{"formula": "otherwise H-covered Si(001)-2×1", "case": "band of the Ge-Cl stretch of Cl bonded to Ge (one mode per cell) at the reacting site after the step SiH3Cl(g) → SiH3* + Cl* (at neighbouring atoms of two dimers in one row (bare Ge and bare Ge)), 2.4 nm² cell", "xc": "r2SCAN+rVV10", "remark": "the product may have lower forms", "average length of the stretching bonds [angstrom]": 2.201, "interatomic force constant along the bond axis, from the Cartesian Hessian [eV/Å²]": 10.7}
{"formula": "amorphous SiO₂ with 4.1 OH/nm²", "case": "band of the antisymmetric Si-O stretch of O bonded to two Si (the lower in wavenumber of 2 such; one mode per cell) at the reacting site after the step O-H* + O-SiH3* → (O)2SiH2* + H2 (earlier: SiH3(NiPr2) binds at O-H and loses NiPr2 as HNiPr2), 1.5 nm² surface cell", "xc": "r2SCAN+rVV10", "remark": "one small patch, and a learned potential made the glass; the product may have lower forms", "average length of the stretching bonds [angstrom]": 1.634, "interatomic force constant along the bond axis, from the Cartesian Hessian [eV/Å²]": 24.2, "portion of the band attributable to the stated motion [%]": 62}